DFT-r2SCAN run on rubidium cerium fluoride (RbCeF5) in C2/c finished: minimum Ce–F interatomic distance = 2.15 angstrom, minimum Rb–F interatomic distance = 2.81 angstrom
r2SCAN+rVV10 run on titanium niobium telluride (TiNb2Te6) in C2/m finished: G-modulus = 22.1 GPa, Young's modulus E = 52.9 GPa, negative ratio of transverse to axial strain = 0.20, volumetric mass density = 6.76 g/cm3, inverse volume compressibility = 25.0 GPa, elastic anisotropy (universal index) = 1.9